DFT results

Calculations on a-Al2O3/a-SiO2 interface with a nearby oxygen vacancy (a-Al2O3 side, 2.1 Å from interface 1, site with 3 Al nearest neighbors) with HISS (remark: one site in one model; an unsure charge correction; a lower structure may be missing; the same calculation in HSE06 missed its lab check) yield a +2/0 trap level above the valence band edge of amorphous Al2O3 of 4.67 eV. Calculations on a surface Mo atom (bonded to 10 Mo, and to C of the adsorbate; level with the adsorbate-free surface's top heavy atom) beside intact adsorbed Ta(NMe2)5 on bare Mo(110) slab (adsorbate coverage of 0.89 per nm²) with PBEsol ΔSCF on r2SCAN+rVV10 geometries (remark: its lab check passed, but had no case like this; partly dissociated, with a bond stretched by over 18%; at best metastable, as a reacted form is lower) yield a Mo 3d5/2 binding energy (referenced to the Fermi level, calibrated to one measured line) of 227.68 eV and a Mo 3d5/2 binding energy shift relative to the substrate peak of -0.21 eV. Calculations on SiI3 on Si-terminated NiSi2(111) with rev-vdW-DF2 (remark: some starts fell apart, so it may be short-lived) yield a shortest adsorbate-surface Si-Si bond length of 2.36 Å and a d_I–Si of the adsorbed species of 2.49 Å. With r²SCAN, we obtain for an O atom (neighbours Zn at 1.97 Å (which has 4 O), Ga at 2.02 Å (5 O), In at 2.13 Å (5 O), In at 2.17 Å (4 O); 3.69 Å from the defect) at an O vacancy (charge +1; the missing O was bonded to 2 In and 2 Zn; nearest metals In at 2.3 Å, In at 2.3 Å, Zn at 2.7 Å, Zn at 3.1 Å and In at 3.7 Å) in amorphous oxide with a metal composition of In:Ga:Zn = 2:1:2 (remark: not checked against measurements; a learned potential made the glass; it may ionize in a larger cell; this form is never the stable one in HSE06) a ¹⁷O isotropic hfcc of -47.4 MHz, an oxygen-17 principal hyperfine parameter A of smallest magnitude of -42.0 MHz, an intermediate-magnitude principal value of the ¹⁷O hyperfine tensor of -42.2 MHz and a principal value of A(¹⁷O) with the largest magnitude of -57.9 MHz. Calculations on the reaction HCl(g) → HCl(surface, split or whole) on hydroxylated anatase TiO2(001) with 4.7 × 10¹⁴ terminal OH cm⁻² and 6.2 × 10¹⁴ adsorbed HCl cm⁻² (surface area of 1.28 nm² per cell) with r2SCAN+rVV10 (remark: not checked against measurements) yield a mean reaction energy between zero coverage and this coverage of -0.92 eV and a ΔEr averaged over the coverage interval starting at 4.7 nm⁻² and ending at this coverage of -0.41 eV. With r²SCAN, we obtain for silicon replacing aluminum in α-Al2O3 (defect charge of +1) (remark: such values missed their lab check, which had only other elements) an initial-state ΔBE(Al 2p) vs. defect-free crystal (single atom at r = 2.6 Å from defect center) of 0.51 eV, an initial-state Al 2p core-level binding-energy shift relative to the perfect crystal, averaged over 3 atoms 2.8 Å from the defect center of 0.44 eV and an initial-state Al 2p core-level binding-energy shift relative to the perfect crystal, averaged over 2 atoms 3.2 Å from the defect center of 0.44 eV. With HSE06 on r2SCAN geometries, we obtain for a Ga atom (bonded to 4 O; 3.71 Å from the defect) at an O vacancy holding one H (charge +1; as H on metal; the missing O was bonded to 3 In and 1 Ga; nearest metals Ga at 1.9 Å, In at 2.2 Å, In at 2.4 Å, In at 2.6 Å and Ga at 3.6 Å) in amorphous InGaZnO4 (remark: such values missed their lab check; a learned potential made the glass) a nuclear quadrupole coupling constant C_Q of ⁷¹Ga of 17.0 MHz. Calculations on the addition reaction MoO2I2 + HCl → MoO(OH)ClI2 in the gas phase with ωB97M-V//ωB97X-D3(BJ) (remark: not checked against measurements; part of the path wasn't followed, so the barrier may be higher) yield a ΔH‡ (298 K, singlet path, vs. separated reactants) of 59.7 kJ/mol. With HSE06 on r2SCAN+rVV10 geometries, we obtain for Zn/Nb co-substituted GaN in the layered hexagonal phase, kept flat, with cation-site fractions of 4.17% and 2.08%, respectively (fully relaxed, single Ga45Zn2NbN48 SQS) (remark: not checked against measurements) an energy above the wurtzite phase of 442.2 meV per formula unit. With scalar-relativistic MP2, we obtain for the isolated neutral B–Ta diatomic system (zero of energy at infinitely separated atoms, lowest electronic state obtained) (remark: not checked against measurements) an interaction potential at an internuclear distance of 0.5 Å of 566.8 eV and an interaction potential at an internuclear distance of 0.6 Å of 317.5 eV. With ωB97M-V/SMD//B3LYP-D4, we obtain for the intermediate in the aqueous cleavage of the Si-O bond of Si(OH)3-OB(OH)3⁻ (a cluster model of borosilicate glass) by HF2⁻ (3 further explicit waters, etchant at 1 mol/L, associative path; at this point: adduct) (remark: continuum solvation is poor at so high a charge) a Si-O Wiberg bond order (bond to the leaving group) of 0.70, an intrinsic atomic orbital (IAO) charge on the Si center of 1.88 e, an IAO charge q(O) of the leaving atom of -0.91 e and a Wiberg bond index of the newly formed Si–F bond of 0.39. Calculations on the reaction O-H* + Ru(tmm)(CO)3 → O-Ru(CO)3(tmm·H)* (Ru(tmm)(CO)3 = tricarbonyl(trimethylenemethane)ruthenium) at a full inhibitor layer of trimethoxy(propyl)silane (bound by Si(nPr)(OMe)3 + H* → SiC5H13O2* + CH4O; 2.8 per nm²), less one molecule per cell, on non-crystalline SiO2 with 4.1 surface OH groups per square nanometer (10 Pa gas pressure, 1.45 nm² cell) with transition-state theory on r2SCAN+rVV10 (remark: not checked against measurements; an unconfirmed saddle; one patch of a glass that a learned potential made; the product can fall back, so it assumes a further step that takes 1 s; the slab has a lower form; with estimated vibrations) yield a base-10 logarithm of the per-site net rate in s⁻¹ at 150 °C, assuming no competing reactions of -11.2, a base-10 logarithm of the per-site net rate in s⁻¹ at 250 °C, assuming no competing reactions of -11.8 and a base-10 logarithm of the per-site net rate in s⁻¹ at 350 °C, assuming no competing reactions of -12.2. Calculations on the dissociative attachment process e + PbCl2 → Cl⁻ + PbCl in the gas phase with ωB97M-V//ωB97X-D3(BJ) (remark: not checked against measurements) yield a 0 K thermochemical threshold energy of -0.22 eV. Calculations on the reaction La-O + HF → La-F + H-O of one molecule with one La-O bond in non-crystalline LaAlO3 (lowest-lying among such bonds considered) with rev-vdW-DF2 on r2SCAN+rVV10 geometries (remark: the same calculation in r2SCAN+rVV10 missed its lab check on reaction energies; a learned potential made the glass; the search is unsure in glasses with a metal; the attacked bond doesn't fully break) yield a reaction energy relative to the gas-phase molecule and the pristine glass (negative = exothermic) of -2.29 eV. Calculations on the silicon adatom on the C49 ZrSi2(001) face terminated by both silicon and zirconium (ideal, unreconstructed surface) with RPBE + transition-state theory with r2SCAN vibrations (remark: the same calculation in r2SCAN missed its lab check on pure metals' adatoms; a lower path may exist; this ideal face wouldn't be stable in equilibrium) yield a log10 of the defect diffusivity perpendicular to [100] in cm²/s at 300 °C of -16.0. With r2SCAN + transition-state theory with a kT/h prefactor, we obtain for a-Al2O3/a-InGaZn4O7 interface with a nearby oxygen vacancy (1.4 Å into the amorphous InGaZn4O7 from interface 2, total charge 0, reaction: the O vacancy + H2 → 2 H on its cations) (remark: one path at one site in one model; the reactants have a lower arrangement; not checked against measurements) a common logarithm of the forward rate coefficient in s⁻¹, with zero-point correction, at 125 °C of 7.5 and a common logarithm of the forward rate coefficient in s⁻¹, with zero-point correction, at 400 °C of 10.0. Calculations on the tetragonal Al3V (211) surface [I4/mmm, no. 139] (outer planes as cut: Al/Al/V/Al at depths of 0.0/0.4/0.8/1.2 Å, axes: 3.8 × 3.8 × 8.3 Å) with optB88-vdW//rev-vdW-DF2 (remark: not checked against measurements) yield a surface formation energy (at mid-range chemical potentials) of 2.02 J m⁻². With HSE06, we obtain for rhombohedral GeRh3Y2 [R-3m, no. 166] (remark: not checked against measurements) a ballistic-limit conductance per cross-sectional area, current crossing the (0001) plane of 0.742 ×10¹⁵ S/m², a ballistic-limit conductance per cross-sectional area, current crossing the (10-10) plane of 0.425 ×10¹⁵ S/m², a ballistic-limit conductance per cross-sectional area, current crossing the (11-20) plane of 0.413 ×10¹⁵ S/m², a ballistic-limit conductance per cross-sectional area, current crossing the (10-11) plane of 0.482 ×10¹⁵ S/m² and an average Sharvin conductance per unit area over all plane orientations of 0.542 ×10¹⁵ S/m². Calculations on hydrogen interstitial (H_i) in a-In-Ga-Zn-O with In:Ga:Zn = 10:1:1 (structure 5, 177 atoms per cell) with r2SCAN + transition-state theory (remark: a learned potential made the glass; not checked against measurements) yield a hydrogen/deuterium diffusion coefficient ratio, DH/DD, at 100 °C of 1.1, a hydrogen/deuterium diffusion coefficient ratio, DH/DD, at 200 °C of 1.2, a hydrogen/deuterium diffusion coefficient ratio, DH/DD, at 300 °C of 1.2 and a hydrogen/deuterium diffusion coefficient ratio, DH/DD, at 400 °C of 1.3. With RPBE, we obtain for Rh self-diffusion along the Σ7 (321)[-111] symmetric tilt grain boundary in fcc Rh (remark: the same calculation in r2SCAN missed its lab check) a Rh vacancy migration energy along [-111] of 0.49 eV, a Rh vacancy migration energy along [1-45] of 0.76 eV, a Rh SIA migration energy along [-111] of 0.78 eV and a Rh SIA migration energy along [1-45] of 1.07 eV. With r2SCAN+rVV10, we obtain for a Si atom (in ClSi; bonded to Cl, and to 3 Ru of the surface) of reacted SiH3Cl (split into ClSi (on Ru) and 3 × H (on Ru)) on bare Ru(0001) slab (adsorbate coverage of 0.99 per nm²) (remark: other products may be lower) a bond distance R(Si–Cl) of 2.04 Å, a closest Si–Ru contact distance to the surface of 2.33 Å, a length of the longest bond from silicon to surface ruthenium of 2.34 Å and a height z (z = 0 at the top heavy atom of the adsorbate-free surface) of 1.7 Å. With r²SCAN, we obtain for a fluorine interstitial in orthorhombic Si2Ti [Cmcm, no. 63] (alternative low-energy configuration, F coordinated to 1 Si and 2 Ti, 1.18 Å from the closest Si site of the defect-free lattice) (remark: rough, from a coarse k-mesh) a trace of the relaxation volume tensor of 14.5 Å3. With r2SCAN ΔSCF on r2SCAN+rVV10 geometries, we obtain for a Si atom (in ClHSi; bonded to H and Cl, and to 2 N of the surface) of the adsorbed product of the step N-H* + N-SiHCl2* → (N)2SiHCl* + HCl (earlier: SiHCl3 binds at N-H and loses Cl as HCl) on β-Si3N4(0001) (6.0 NH2/nm², 6.0 NH/nm²) (adsorbate coverage of 0.67 per nm²) (remark: not checked against measurements; the product may have lower forms) a Si 2p3/2 CLS (ref. Si bonded to H and 3 Cl in SiHCl3 gas) of -4.08 eV, an initial-state part of the Si 2p3/2 shift (relative to Si bonded to H and 3 Cl in gaseous SiHCl3) of -2.75 eV and a final-state (screening) part of the Si 2p3/2 shift (relative to Si bonded to H and 3 Cl in gaseous SiHCl3) of -1.33 eV. With r2SCAN+rVV10, we obtain for an unsupported 6-cation-layer ZrO2 (-111) slab cleaved from the monoclinic P21/c phase (H2O coverage of 2 per 44 Å² on each side) (remark: not checked against measurements; sensitive to the arrangement of H; the k-mesh can miss a band edge) a depth of the bulk conduction band minimum below the mean vacuum level of the two faces of 2.47 eV. With r²SCAN, we obtain for cubic Li3Tl [Fm-3m, no. 225] (r²SCAN geometry) a ballistic-limit conductance per cross-sectional area, current crossing the (001) plane of 0.725 ×10¹⁵ S/m², a ballistic-limit conductance per cross-sectional area, current crossing the (110) plane of 0.718 ×10¹⁵ S/m² and a ballistic-limit conductance per cross-sectional area, current crossing the (111) plane of 0.735 ×10¹⁵ S/m². Calculations on the reaction O-H* + Sn(NMe2)4 → O-Sn(NMe2)3* + HNMe2 (first ligand exchange) on hydroxylated monoclinic HfO2(001), with 7.6 bridging OH per nm² (1.06 nm² cell) with rev-vdW-DF2//r2SCAN+rVV10 (remark: not checked against measurements) yield an adsorption energy before reaction (negative if bound) of -1.67 eV, a reaction energy after desorption of the gaseous product, relative to the separated reactants of -1.28 eV, a reaction energy at the most stable site found, from separated reactants to separated products of -1.79 eV, an E_rxn with the gaseous product still adsorbed, relative to the separated reactants of -1.85 eV and an energy required to desorb the gaseous product of 0.57 eV. Calculations on the reaction AlMe2(OiPr) → AlC4H10O* + CH3* (AlMe2(OiPr) = isopropoxodimethylaluminium) at a full inhibitor layer of acetylacetone (enol) (bound by Hacac → C5H7O2* + ½ H2; 2.7 per nm²) on W(110) (clean surface) (10 Pa gas pressure, 1.48 nm² cell) with transition-state theory on r2SCAN+rVV10 (remark: not checked against measurements; from a constrained structure, not a true saddle; the product can fall back, so it assumes a further step that takes 1 s; with estimated vibrations) yield a base-10 logarithm of the per-site net rate in s⁻¹ at 150 °C, assuming no competing reactions of -16.7, a base-10 logarithm of the per-site net rate in s⁻¹ at 250 °C, assuming no competing reactions of -14.1 and a base-10 logarithm of the per-site net rate in s⁻¹ at 350 °C, assuming no competing reactions of -13.1. With scalar-relativistic PBE0, we obtain for the isolated neutral Li–Al diatomic system (lowest-energy state found, zero impact parameter, as a function of c.m. collision energy) (remark: not checked against measurements) a minimum approach distance at an energy of 1000 eV of 0.1969 Å and a minimum approach distance at an energy of 3000 eV of 0.1028 Å. With rev-vdW-DF2, we obtain for the reaction Cu(hfac)(vtms)* → Cu(CF3C(O)CC(CF3)O)(vtms)* + H* on Al-terminated θ-CuAl2(001) precovered with 15.9 Al per nm² (1.83 nm² cell, hfac: hexafluoroacetylacetonate, vtms: vinyltrimethylsilane, SiC5H12) (remark: this method missed its lab check on clean surfaces' barriers; the barrier may be far too high, as the path may not begin at the reactant's lowest pose) an Ea,app (from the gas-phase reactant) of -0.33 eV. Calculations on FeB-type HfSi (single-crystalline, (010) top surface, in-plane current with I ⟂ [001], specularity parameter p = 0 at all surfaces) with r2SCAN + a Boltzmann size-effect model (remark: not checked against measurements; its bulk resistivity comes from a calculation that missed its lab check) yield a 295 K resistivity of a 5 nm-thick film of 52.0 uOhm cm, a 295 K resistivity of a 10 nm-thick film of 36.2 uOhm cm and a 295 K resistivity of a 20 nm-thick film of 27.3 uOhm cm. Calculations on oxygen vacancy with incorporated hydrogen near the interface between amorphous HfO2 and the amorphous In2O3 beneath it (depth in a-In2O3 = 1.3 Å, relative to interface 1) with HISS (remark: one site in one model; a nearby site is lower; a lower state of another sort isn't counted; a lower structure may be missing; the passivant doesn't stay bonded at the defect; its depth differs with its charge; not checked against measurements) yield a ΔE_pass relative to H2 molecules, EF at mid-gap of a-In2O3 (negative = exothermic) of -2.17 eV. Calculations on the reaction Ti(CH3)2Cp2* → Ti(CH3)Cp2* + CH3* on Al-terminated Al3Ti(110) with rev-vdW-DF2 (remark: this method missed its lab check; it probably has a faster way to split; an earlier saddle may be higher) yield an activation energy (Ea) relative to the adsorbed reactant state of 0.26 eV and an Ea,app (from the gas-phase reactant) of -0.39 eV.